A neutral O vacancy (site 5 of 8) in Sc2GeO5 (C2/c) (48-atom cell) was studied in HSE06 hybrid DFT, where its largest shift of a host atom equals 0.267 Å.
Within r2SCAN meta-GGA, a (111)-oriented surface of cubic Rb2ReI6 (Fm-3m) (t_film = 19.4 Å) (remark: not the ground state) is found to have a magnetic moment of 0.33 μB per atom.
Within GGA-PBEsol, a neutral Sc vacancy (site 1 of 3) in trigonal Sc2Rh3Ga (P-3m1) (36-atom host supercell, chemical potentials taken from the elemental phases) is found to have a formation energy of 3.73 eV.
Within r2SCAN meta-GGA, a neutral N interstitial in Mg2FeO4 (I41/amd) (28-atom cell, from the pure elements) is found to have a formation energy of 1.38 eV.